Task: estimate the optB88-vdW//rev-vdW-DF2 result for atomic H adsorbed on Ru(10-15) precovered with 1.8 acac per nm² (1.69 nm² cell, acac: acetylacetonate) (remark: the same calculation in rev-vdW-DF2 missed its lab check on clean surfaces; the clean surface's cell may differ in width).
Answer: ΔΔE_ads vs. clean surface (positive = weaker binding) 0.05 eV

Task: estimate the RPBE//rev-vdW-DF2 result for H* on Mo(110) with 4.6 pre-adsorbed CN* per nm² (surface cell area 1.75 nm²) (remark: the same calculation in rev-vdW-DF2 missed its lab check on clean surfaces; the clean surface's cell may differ in width).
Answer: ΔΔE_ads vs. clean surface (positive = weaker binding) 0.21 eV

Task: estimate the RPBE//rev-vdW-DF2 result for NH2* on Ir(111) at an EtCp precoverage of 1.9 nm⁻² (surface cell area 1.61 nm²) (remark: the same calculation in rev-vdW-DF2 missed its lab check on clean surfaces; the clean surface's cell may differ in width).
Answer: ΔΔE_ads vs. clean surface (positive = weaker binding) 0.53 eV

Q: What does RPBE//rev-vdW-DF2 give for HI adsorbed on Rh(111) precovered with 6.0 I per nm² (1.01 nm² cell) (remark: the same calculation in rev-vdW-DF2 missed its lab check on clean surfaces; an adsorbed state may be short-lived)?
A: The ΔΔE_ads vs. clean surface (positive = weaker binding) is 0.52 eV.

Q: What does r²SCAN+rVV10//rev-vdW-DF2 give for Cu(acac)2 adsorbed on Al-terminated θ-CuAl2(001) precovered with 10.9 O per nm² (1.83 nm² cell, acac: acetylacetonate) (remark: the same calculation in rev-vdW-DF2 missed its lab check on clean surfaces; the surface itself rearranges; the layer rearranges into a lower form than its reference; an adsorbed state may be short-lived; it may split as it lands; a bond is so stretched that an adsorbate may be little more than its pieces; it binds differently on the clean surface)?
A: The ΔΔE_ads vs. clean surface (positive = weaker binding) is -0.10 eV.

Task: estimate the rev-vdW-DF2 result for AlH3(N(CH3)3) adsorbed on Al/Ni-terminated NiAl(110) precovered with 3.7 (Cp) per nm² (1.64 nm² cell) (remark: this method missed its lab check on clean surfaces; the clean surface's cell may differ in width).
Answer: ΔΔE_ads vs. clean surface (positive = weaker binding) 0.99 eV

Q: What does rev-vdW-DF2 give for SiHCl3 adsorbed on the silicon-terminated (112) face of tetragonal MoSi2 already covered with 12.1 oxygen atoms per square nanometer (surface cell area 1.24 nm²) (remark: this method missed its lab check on clean surfaces; the surface itself rearranges; the layer has a lower arrangement that the search missed; may include a further rebuilding of the surface; it binds differently on the clean surface)?
A: The ΔΔE_ads vs. clean surface (positive = weaker binding) is -0.12 eV.